Co2NiSi6 (Immm) | DFT-PBE | ΔHf: -0.5 eV/atom
SnSiO4 (F-43m) | DFT-PBEsol (remark: doubtful: it includes the strain energy of another functional's geometry) | ΔHf: -2.0 eV/atom
TiTaGe2Si2 (F222) | r2SCAN+rVV10 (remark: doubtful: it includes the strain energy of another functional's geometry) | ΔHf: -0.4 eV/atom
K2BaSi4 (Ima2) | DFT-PBE | ΔHf: -0.2 eV/atom